DFT results

r2SCAN predicts that a Si dangling bond (backed by two Si and one O) near the interface of HfO2/SiO2 on Si(001) (0.5 Å into the Si from interface 4, the lower (001) face of Si against SiO2, total charge 0, reaction: Si-F → bare Si + F in a nearby bond) (remark: one path at one site in one model; the bonds that change differ from those named; not checked against measurements) has a forward barrier of 2.68 eV, a reverse barrier of 0.76 eV and a reaction energy (final less initial state) of 1.92 eV. r2SCAN on PBEsol geometries gives randomly placed Cu atoms on Al sites in IrAl (Pm-3m, no. 221) (6.1 defects per 100 lattice sites, i.e. 12% of the Al sublattice) a density of states at the Fermi level of 0.15 states/(eV atom). PBE0-D3(BJ)//ωB97X-D3(BJ) gives I-atom loss on electron ionization of gaseous SnFI2 (products: SnFI⁺ + I + 2 e⁻) (remark: not checked against measurements) a thermochemical threshold energy at 0 K of 10.15 eV. r2SCAN+rVV10 predicts that a shorted capacitor of wurtzite Al0.67Sc0.33N (0001) between Al(111) electrodes (8 cation planes thick, ordered alloy with zigzag chains of the rarer cation, fcc Al strained to fit the film, abrupt single-domain model, with 1 N removed and 1 O added for each outermost cation at its top interface, polarized away from the top interface, planes counted from the interface that the polarization points away from) (remark: not checked against measurements) has an out-of-plane polar cation-anion offset in cation plane 8 of 0.56 Å. scalar-relativistic Hartree-Fock predicts that a single gas-phase pair of neutral Sc and Se atoms (lowest electronic state found, relative to the separated-atom limit) (remark: not checked against measurements) has an interaction energy (1.2 Å apart) of 53.91 eV, an interaction energy (1.3 Å apart) of 36.30 eV, an interaction energy (1.4 Å apart) of 24.75 eV, an interaction energy (1.5 Å apart) of 16.30 eV, an interaction energy (1.6 Å apart) of 10.12 eV and an interaction energy (1.8 Å apart) of 2.727 eV. ωB97M-V//r2SCAN+rVV10 predicts that BMe3 adsorbed on fluorinated α-Al2O3(0001), with 15.3 bridging F per nm² (coverage 0.73 per nm², intact) (remark: not checked against measurements) has an adsorption energy (negative if bound) of -0.34 eV. optB88-vdW//r2SCAN+rVV10 predicts that the reaction Ru(C6H6)(chd) → Ru(C6H6)* + chd (Ru(C6H6)(chd) = (benzene)(1,3-cyclohexadiene)ruthenium) at a full inhibitor layer of bis(dimethylamino)dimethylsilane (bound by SiMe2(NMe2)2 + H* → SiC4H12N* + C2H7N; 2.1 per nm²), less one molecule per cell, on a-SiO2 slab with 4.1 surface OH per nm² (in-plane cell area 1.45 nm²) (remark: not checked against measurements; from a constrained structure, not a true saddle; one patch of a glass that a learned potential made; the constraint may raise the top; the reference layer relaxed to a lower form; the slab has a lower form; the true top may be higher) has a transition-state energy (relative to the separated reactants) of 2.52 eV, an activation barrier (from the adsorbed state) of 3.61 eV and a shift of the transition-state energy by the inhibitor (inhibited less uninhibited surface, each at its best site) of 2.19 eV. ωB97X-D3(BJ) gives gaseous YCl3⁻ (doublet, anion of: yttrium trichloride) a Y-Cl distance (center to ligand) of 2.507 Å and a Cl-Y-Cl angle of 115 degrees. r2SCAN+rVV10 gives the removal of one surface atom as HfF4(g) on initially clean monoclinic HfO2(-111) with 5.3 HF per nm² adsorbed (1.31 nm² slab cell) (remark: not checked against measurements; a rebuilt layer, which a real surface needn't reach; an upper bound) a removal energy (at the easiest site found, with any ligands taken from the surface) of 7.37 eV. LAK on r2SCAN geometries gives an O atom (neighbours Ga at 1.81 Å (which has 4 O), Zn at 1.97 Å (5 O), In at 2.05 Å (4 O); 3.57 Å from the defect) at an O vacancy holding one H (charge 0; as H on metal; the missing O was bonded to 2 In, 1 Ga and 1 Zn; nearest metals In at 1.6 Å, Ga at 2.3 Å, Zn at 2.3 Å, In at 2.4 Å and Ga at 3.4 Å) in a-InGaZnO4 (cooling rate 3 K/ps) (remark: not checked against measurements; a learned potential made the glass; it may ionize in a larger cell; this form is never the stable one in HSE06) an isotropic ¹⁷O hyperfine coupling of -51.2 MHz, a principal ¹⁷O hyperfine value (smallest in size) of -39.8 MHz, a principal ¹⁷O hyperfine value (middle in size) of -40.1 MHz and a principal ¹⁷O hyperfine value (largest in size) of -73.8 MHz. transition-state theory on r2SCAN+rVV10 gives the reaction [C6H5N]H* + MoCp2H2 → [C6H5N]MoH(C5H5)2* + H2 (MoCp2H2 = bis(cyclopentadienyl)dihydridomolybdenum) at a full inhibitor layer of aniline (bound by aniline → C6H6N* + ½ H2; 4.5 per nm²), less one molecule per cell, on clean TiN(100) surface (1.78 nm² supercell, gas pressure 10 Pa) (remark: not checked against measurements; a higher saddle may lie on the way; a spectator ligand has slipped on or left its metal; an unconfirmed saddle; other bonds change too; with estimated vibrations) a log10 of the reverse rate constant in s⁻¹ (250 °C) of -5.2. PBEsol predicts that tetragonal (P42/nmc) HfO2 with Ti on 6.25% of the cation sites (clamped to the polar phase's (111) plane at -3% biaxial strain, in its own lowest orientation, one quasi-random Hf30Ti2O64 cell) (remark: the same calculation in r2SCAN+rVV10 missed its lab check; the tetragonal cell is distorted, and is tetragonal only on average; linear only in small fields) has a mean static permittivity (at fixed strain) of 47.3, a static permittivity normal to the film (at fixed strain, with its fourfold axis at about 55° to the film's normal) of 61.7, a lowest principal static permittivity (at fixed strain) of 16.4, a middle principal static permittivity (at fixed strain) of 42.7 and a highest principal static permittivity (at fixed strain) of 82.7. TASK on r2SCAN geometries predicts that GaN (P63mc) with Si on 1.39% of the Ga sites (6.1×10²⁰ cm⁻³) (periodic array of neutral dopants, at the undoped r2SCAN lattice, no spin-orbit coupling) (remark: not checked against measurements) has a shift of the valence band edge on doping (aligned at the host's cores) of -0.036 eV, a spectral weight kept by the valence band edge of 98 %, a share of the valence band edge on Si of 0.1 %, a shift of the conduction band edge on doping (aligned at the host's cores) of -0.047 eV, a spectral weight kept by the conduction band edge of 100 % and a share of the conduction band edge on Si of 0.4 %. PBEsol predicts that Si at the Ir/TaN coincidence phase boundary, (111) plane of Ir against the Ta-terminated (0001) plane of WC-type TaN (1 solute per 1.02 nm², 16:13 surface unit cell match, twist angle 13.9°, TaN strain 2.7% and 2.7%) (remark: not checked against measurements; an idealized interface, with no sites tried inside the TaN) has a segregation energy from a substitutional site in bulk Ir (negative if bound) (most stable site) of -0.15 eV. r2SCAN+rVV10//rev-vdW-DF2 gives the reaction Hf(N(CH3)2)(NH)* → Hf(NH)* + N(CH3)2* on Hf/N-terminated HfN(100) (remark: the same calculation in rev-vdW-DF2 missed its lab check; the program warned about an electronic state) an activation barrier from the adsorbed reactant of 1.39 eV. rev-vdW-DF2 gives the reaction Al(CH3CH(CH2)CH3)2(CH3)* → Al(CH3CH(CH2)CH3)2* + CH3* on Al-terminated Al3Ti(110) (remark: this method missed its lab check; no saddle, as the path falls straight to the products; further bonds break past the saddle; the top lies below the separated reactants or products) an energy of the proposed path's top above the adsorbed reactant of -0.01 eV and an energy of the proposed path's top relative to the gas-phase reactant of -1.05 eV.